We ran r²SCAN + harmonic transition-state theory on Fᵢ diffusion in Au (#225) (remark: not checked against measurements; most of the impurity would be trapped at vacancies, so a measured diffusivity would be lower) and found that its base-10 logarithm of the diffusivity D (m²/s) at 100 °C is -11.5, its base-10 logarithm of the diffusivity D (m²/s) at 400 °C is -9.3, its base-10 logarithm of the diffusivity D (m²/s) at 800 °C is -8.3, its Arrhenius activation energy E_a of diffusion at 400 °C is 0.36 eV and its log₁₀[D₀/(m² s⁻¹)] at 400 °C is -6.6.
We ran r²SCAN+rVV10 + harmonic transition-state theory on rescaled r²SCAN geometries and vibrations on O migration by the interstitial mechanism in W2C (P-31m) (in the slowest direction, along [001]) (remark: not checked against measurements; most of the impurity would be trapped at vacancies, so a measured diffusivity would be lower) and found that its base-10 logarithm of the diffusivity D (m²/s) at 100 °C is -34.0, its base-10 logarithm of the diffusivity D (m²/s) at 400 °C is -21.8, its base-10 logarithm of the diffusivity D (m²/s) at 800 °C is -16.1, its Arrhenius activation energy E_a of diffusion at 400 °C is 2.03 eV and its log₁₀[D₀/(m² s⁻¹)] at 400 °C is -6.6.
We ran PBEsol + harmonic transition-state theory on rescaled r²SCAN geometries and vibrations on Hᵢ diffusion in molybdenum silicide MoSi₂ (#139) (no tunneling, in the slowest direction, along [001]) (remark: not checked against measurements) and found that its base-10 logarithm of the diffusivity D (m²/s) at 100 °C is -16.6, its base-10 logarithm of the diffusivity D (m²/s) at 400 °C is -11.6, its base-10 logarithm of the diffusivity D (m²/s) at 800 °C is -9.2, its Arrhenius activation energy E_a of diffusion at 400 °C is 0.84 eV and its log₁₀[D₀/(m² s⁻¹)] at 400 °C is -5.3.
When Arᵢ diffusion in iridium silicide IrSi (#62) (on the way Ar takes a site of Si and pushes that atom out, in the slowest direction, along [001]) is calculated with r²SCAN+rVV10 + harmonic transition-state theory on rescaled r²SCAN geometries and vibrations (remark: not checked against measurements; the small cell strains the interstitial, raising its energy; the small cell strains the saddle, raising its energy; one saddle of the network is mostly a move of host atoms, with an assumed prefactor; a lower path may have been missed; most of the impurity would be trapped at vacancies, so a measured diffusivity would be lower), the base-10 logarithm of the diffusivity D (m²/s) at 100 °C is -50.3, the base-10 logarithm of the diffusivity D (m²/s) at 400 °C is -30.6, the base-10 logarithm of the diffusivity D (m²/s) at 800 °C is -21.5, the Arrhenius activation energy E_a of diffusion at 400 °C is 3.28 eV and the log₁₀[D₀/(m² s⁻¹)] at 400 °C is -6.1.
When Cᵢ diffusion in tungsten nitride WN (#221) (on the way C takes a site of N and pushes that atom out) is calculated with PBEsol + harmonic transition-state theory on rescaled r²SCAN geometries and vibrations (remark: not checked against measurements; a lower path may have been missed; reaching this path from the most stable site may cost more), the base-10 logarithm of the diffusivity D (m²/s) at 100 °C is -79.9, the base-10 logarithm of the diffusivity D (m²/s) at 400 °C is -46.6, the base-10 logarithm of the diffusivity D (m²/s) at 800 °C is -31.1, the Arrhenius activation energy E_a of diffusion at 400 °C is 5.54 eV and the log₁₀[D₀/(m² s⁻¹)] at 400 °C is -5.1.
We ran r²SCAN + harmonic transition-state theory on an additional C atom in a-TiN (mean over cells, no tunneling) (remark: not checked against measurements; a site's energy may be too low, if the glass itself settled; a most stable site has a host atom moved to another place, and a lower one may have been missed; leaves out a cell with no converged saddle; for H in metallic glasses such barriers are mostly above the measured ones; a learned potential made the glass; may be off by several orders of magnitude) and found that its lg(D/(m²·s⁻¹)) at 25 °C is -73.3, its lg(D/(m²·s⁻¹)) at 100 °C is -59.9 and its lg(D/(m²·s⁻¹)) at 400 °C is -36.2.
We ran r²SCAN + harmonic transition-state theory on an extra N atom in amorphous Ta50C25N25 (mean over cells, no tunneling) (remark: not checked against measurements; a most stable site has a host atom moved to another place, and a lower one may have been missed; a cell of the glass isn't fully settled; the settled glass's own saddles weren't calculated, which makes the barrier unsure; leaves out a cell with no converged saddle; exchange with the host's own atoms wasn't searched, and may be easier; for H in metallic glasses such barriers are mostly above the measured ones; a learned potential made the glass; may be off by several orders of magnitude) and found that its lg(D/(m²·s⁻¹)) at 25 °C is -63.6, its lg(D/(m²·s⁻¹)) at 100 °C is -52.1 and its lg(D/(m²·s⁻¹)) at 400 °C is -31.8.
We ran r²SCAN + harmonic transition-state theory on an extra Cl atom in amorphous Ru80P20 (mean over cells, no tunneling) (remark: not checked against measurements; a most stable site has a host atom moved to another place, and a lower one may have been missed; mostly host atoms move at a saddle, so the prefactor is poor; a site's energy may be too low, if the glass itself settled; for H in metallic glasses such barriers are mostly above the measured ones; a learned potential made the glass; may be off by several orders of magnitude) and found that its lg(D/(m²·s⁻¹)) at 25 °C is -47.1, its lg(D/(m²·s⁻¹)) at 100 °C is -39.0 and its lg(D/(m²·s⁻¹)) at 400 °C is -24.8.
We ran RPBE + harmonic transition-state theory on rescaled r²SCAN geometries and vibrations on Sᵢ diffusion in AuAl₂ intermetallic (#225) (at rest S takes a site of Au and pushes that atom out) (remark: not checked against measurements; the lowest interstitial has a host atom off its site, which may take a high barrier to reach; in the undisturbed crystal it would dissolve less, bind to vacancies more strongly and perhaps move faster; most of the impurity would be trapped at vacancies, so a measured diffusivity would be lower) and found that its base-10 logarithm of the diffusivity D (m²/s) at 100 °C is -13.7, its base-10 logarithm of the diffusivity D (m²/s) at 400 °C is -10.2, its base-10 logarithm of the diffusivity D (m²/s) at 800 °C is -8.6, its Arrhenius activation energy E_a of diffusion at 400 °C is 0.58 eV and its log₁₀[D₀/(m² s⁻¹)] at 400 °C is -5.8.